Calculated properties

formula; space group; functional; CBM effective mass [mₑ]
In2Se5; No. 9; r2SCAN+D3(BJ); 0.31